formula & symmetry & method & remark & maximum zone-center phonon frequency (no LO-TO splitting) [cm⁻¹] \\
\hline
rubidium aluminate & Fd-3m & DFT (r2SCAN) & without LO-TO splitting & 950 \\
TiNaKO3 & C2/c & r2SCAN+rVV10 & without LO-TO splitting & 812 \\
CdHSI & Pmn2_1 & DFT (r2SCAN) & without LO-TO splitting & 2583 \\
Ba2Bi4GeS10 & P42/mbc & r2SCAN+rVV10 & without LO-TO splitting & 411 \\